Simulation summary

Hg2SnS3 (P-3m1), same cell size and shape as Cd2SnS3 | PET-OMat-S (machine-learned potential) (remark: without LO-TO splitting) | highest Γ-point phonon frequency 192 cm⁻¹
CuAu-ordered Ga2AsSb (P-4m2) | PET-OMat-S (machine-learned potential) (remark: without LO-TO splitting) | highest Γ-point phonon frequency 231 cm⁻¹
CaAuNiP2 (I-4m2) | BLYP (remark: without LO-TO splitting) | highest Γ-point phonon frequency 354 cm⁻¹
Mg3SSeTe (P3m1) | r²SCAN (remark: without LO-TO splitting) | highest Γ-point phonon frequency 375 cm⁻¹
WRe (Cmmm), ε_biax = +1% in the (100) plane | EAM (force field) (remark: without LO-TO splitting) | highest Γ-point phonon frequency 200 cm⁻¹
Ba4MgZr5O15 (Cmmm) | PBE (remark: without LO-TO splitting) | highest Γ-point phonon frequency 814 cm⁻¹
In2Ga3AlN6 (P3m1) | PBEsol (remark: without LO-TO splitting) | highest Γ-point phonon frequency 760 cm⁻¹
RbO4Cl (F-43m), same cell size and shape as CsO4Cl | PET-OMat-S (machine-learned potential) (remark: without LO-TO splitting) | highest Γ-point phonon frequency 1007 cm⁻¹
LiBSe2 (P3m1), +3% biaxial strain in the (0001) plane, other dimensions held | LDA (remark: without LO-TO splitting) | highest Γ-point phonon frequency 763 cm⁻¹
cubic CaTiO3 (Pm-3m), 1.5 GPa | PBE (remark: without LO-TO splitting) | highest Γ-point phonon frequency 562 cm⁻¹
AlCl3 (C2/m), +2.4% biaxial strain in the (001) plane, other dimensions held | PBE+D3(BJ) (remark: without LO-TO splitting) | highest Γ-point phonon frequency 426 cm⁻¹
CoAl5 (R-3c) | PBEsol (remark: without LO-TO splitting) | highest Γ-point phonon frequency 405 cm⁻¹
Al2SeS (Pmn21) | MACE-MPA-0 (machine-learned potential) (remark: doubtful: it relaxed to a cell whose proportions differ from the given one's by over 8%; without LO-TO splitting) | highest Γ-point phonon frequency 386 cm⁻¹
AuLi2Cl3 (Cmcm) | SevenNet-0 (machine-learned potential) (remark: without LO-TO splitting) | highest Γ-point phonon frequency 360 cm⁻¹
Hf3ZrN4 (Cmmm) | PET-OMat-S (machine-learned potential) (remark: without LO-TO splitting) | highest Γ-point phonon frequency 516 cm⁻¹
Ga2AlN2Sb (P3m1) | PBE (remark: without LO-TO splitting) | highest Γ-point phonon frequency 678 cm⁻¹